First-principles data

Within transition-state theory on optB88-vdW//r2SCAN+rVV10 (no better than guessing on published processes), the initial uptake of Si(NCO)4 with no inhibitor on bare ruthenium(0001) versus amorphous SiO$_2$, OH coverage 4.1 nm⁻² (precursor supplied at 10 Pa) (remark: r2SCAN+rVV10 missed its lab check on sticking probabilities; first steps on ideal surfaces, not a film's selectivity; one patch of a glass that a learned potential made; the reference surface relaxed to a lower form; the slab has a lower form; this approach missed its lab check on selectivity; uptake on Ru(0001) may be too high) is found to have a log10 of the uptake rate ratio of Ru(0001) to SiO$_2$ at 150 °C of 9.3.